* bare (0001)-oriented ruthenium surface, surface Ru atom (bonded to 9 Ru, and to Cl of the adsorbate; level with the adsorbate-free surface's top heavy atom; one of 7 alike) beside the adsorbed product of the step WCl4* → WCl3* + Cl* (earlier: WCl5 dissociates at its bond to Cl), adsorbed at an areal density of 0.99/nm²: r2SCAN ΔSCF on r2SCAN+rVV10 geometries (remark: its lab check passed, but had no case like this; the product may have lower forms) Ru 3d5/2 core-level binding energy relative to EF (calibrated against one experimental peak) 279.70 eV, Ru 3d5/2 binding energy shift relative to the substrate peak -0.29 eV, Ru 3d5/2 XPS shift due to initial-state effects, measured from the substrate's own peak -0.25 eV, Ru 3d5/2 final-state shift vs. the substrate line -0.04 eV